Simulation summary

a collision-limit estimate on CCSD(T)//PBE0-D3(BJ) gives the gas-phase reaction YCl2(OH) → YCl2 + OH (remark: not checked against measurements) a log10 of an upper bound on the high-pressure rate constant in s⁻¹ (200 °C) of -42.3, a log10 of an upper bound on the high-pressure rate constant in s⁻¹ (300 °C) of -31.9 and a log10 of an upper bound on the high-pressure rate constant in s⁻¹ (400 °C) of -24.6.
r2SCAN+rVV10//rev-vdW-DF2 predicts that *CH₃CHC(O)CHC + *O → *CH₃CC(O)CHC + *OH on Ru(0001) (remark: the same calculation in rev-vdW-DF2 missed its lab check) has an activation barrier from the separately adsorbed reactants of 1.92 eV.
ωB97M-V//ωB97X-D3(BJ) gives the gas-phase dissociation GeMe2(NMe2)⁺ → GeMe2 + NMe2⁺ (remark: not checked against measurements; a structure keeps a stray imaginary mode; a ground state's spin is unsure; the ion is taken intact, though it has a lower isomer) a dissociation energy at 0 K of 5.08 eV.
HSE06 on r2SCAN+rVV10 geometries predicts that a free-standing (100) slab of monoclinic (P21/c) HfO₂ with 6 cation layers (1 HF(ads) per side per cell, cell area 27 Å²) (remark: not checked against measurements; sensitive to the arrangement of H) has a magnitude of the difference between its faces' vacuum levels of 0.00 eV and a change in ionisation energy from the bare film (from the bulk band edge, mean of both faces) of 0.42 eV.
r2SCAN+rVV10 gives GeH₄ on clean anatase TiO₂(101) (non-dissociative adsorption, θ = 0.86 nm⁻²) a deformation energy of the surface of 0.02 eV, a deformation energy of the adsorbate of 0.01 eV, an interaction energy of the deformed adsorbate and surface of -0.37 eV, a nonlocal dispersion term of the adsorption energy of -0.16 eV, a zero-point energy change on adsorption of 0.03 eV and a highest harmonic wavenumber of the adsorbate of 2204 cm-1.
transition-state theory on optB88-vdW//r2SCAN+rVV10 gives the reaction C2H6ClOSi* + H* → C2H7ClOSi at a full inhibitor layer of dichlorodimethylsilane (bound by SiMe2Cl2 + H* → SiC2H6Cl* + HCl; 3.6 per nm²) on amorphous Al2O3 with 7.2 OH per nm² (1.11 nm² cell) (remark: r2SCAN+rVV10 missed its lab check on layers' densities and losses; one patch of a glass that a learned potential made; the loss may only thin the layer; the slab has a lower form) a log10 of the net rate per site in s⁻¹, ignoring competing reactions (150 °C) of 4.0, a log10 of the net rate per site in s⁻¹, ignoring competing reactions (250 °C) of 6.8, a log10 of the net rate per site in s⁻¹, ignoring competing reactions (350 °C) of 8.4 and a log10 of the net rate per site in s⁻¹, ignoring competing reactions (450 °C) of 9.2.
r2SCAN gives a Ga atom (neighbours O at 1.86, 1.87, 1.92 and 1.93 Å; nearest metal Zn at 2.98 Å; 2.33 Å from the defect) at an O vacancy (charge +2; the missing O was bonded to 2 Ga and 1 Zn; nearest metals Ga at 2.3 Å, Zn at 2.6 Å, Ga at 3.0 Å, Ga at 3.4 Å and Zn at 3.4 Å) in amorphous InGaZnO₄ (a-InGaZnO₄) (remark: not checked against measurements; a learned potential made the glass; without the cell's charged background, about 0.2 eV higher per unit of positive charge; with the core hole its sign may differ) an initial-state Ga 1s binding-energy shift (relative to its element's mean in the defect-free film) of 0.78 eV and an initial-state Ga 1s binding-energy shift (relative to the same atom without the defect) of 0.82 eV.
optB88-vdW//r2SCAN+rVV10 gives tricarbonyl(trimethylenemethane)ruthenium adsorbed on SiO₂(101) in the α-cristobalite phase functionalized with Si-H groups at 4.9 nm⁻² (1.63 nm² supercell) (remark: not checked against measurements) a molecular adsorption energy (negative if bound) of -0.55 eV.
LDA predicts that ZrO₂:Y (Pca2₁, Y on 6.25% of cation sites, 1.56% of O sites vacant for charge balance), dopants filling adjacent (010) cation planes in turn (σ = 0, Zr₃₀Y₂O₆₃ cell, uniform +P → tetragonal → −P switching) has a spontaneous polarization (half the charge switched along c) of 50.2 μC/cm².
r2SCAN+rVV10 on rescaled rev-vdW-DF2 geometries predicts that As in place of one Si atom 5.1 Å below the Si-terminated PtSi(011) surface (axes b < a < c) (remark: the same calculation in rev-vdW-DF2 missed its lab check on pure metals) has a substitution energy (As taken from gaseous AsH3 minus 3/2 H2, Si returned to solid Si) of 0.61 eV.
LC-ωPBE-D3(BJ)/SMD//B3LYP-D4 predicts that the aqueous cleavage of the Si-O bond of Si(OH)-O at a bridgehead of the cage Si(OSiH2O)3SiH (a cluster model of SiO2) by H3PO4 (3 additional explicit water molecules, 1 M etchant, associative mechanism) (remark: this method missed its lab check) has a Gibbs energy barrier at 25 °C (largest rise from the reactants or any minimum reached first) of 66.5 kJ/mol and a log10 of the Eyring rate per bond in s⁻¹ (25 °C, 1 mol/L of etchant) of 1.1.
r2SCAN gives a Ga–F defect pair (Ga(Si)–Fᵢ) in diamond cubic Si (C1-symmetric defect with net charge 0) a bond length F-Si (at the defect, 64-site cell, one k-point) of 1.659 Å and a net spin moment of 0 μB.
r2SCAN gives Co migration by the vacancy mechanism in NbC in Fm-3m (on Nb's site, paired with a vacancy of Nb) (remark: not checked against measurements; a lower path may be missing; activation energies built on it missed their lab check) a migration barrier (in all three dimensions) of 3.81 eV and a top of the highest hop in which the guest moves (above the lowest guest-vacancy pair) of 1.12 eV.
ωB97X-D3(BJ) predicts that gaseous GeH2(NMe3)⁺ (doublet, cation of: dihydrido(trimethylamine)germanium) has a zero-point energy of 3.797 eV.
PBEsol gives Al ad-cluster of 5 atoms on a freestanding MoS₂ sheet one layer thick, lacking one in 16 of its top S atoms (putative global minimum, unreacted with the surface) (remark: the same calculation in r2SCAN+rVV10 missed its lab check) an energy per atom relative to the bulk metal of 0.81 eV and a binding energy per atom against free atoms (positive if bound) of 3.00 eV.
harmonic transition-state theory on rev-vdW-DF2 gives the dissociation step cyclo[CH(O)CHCHCHCHCH]_ads → C₆H₆_ads + O_ads on the Rh(211) slab (remark: this method missed its lab check on barriers) a log10 of the forward rate constant in s⁻¹ (200 °C) of 6.7, a log10 of the forward rate constant in s⁻¹ (300 °C) of 7.8, a log10 of the forward rate constant in s⁻¹ (400 °C) of 8.7 and a log10 of the backward rate constant in s⁻¹ (300 °C, per site at unit coverages) of -2.8.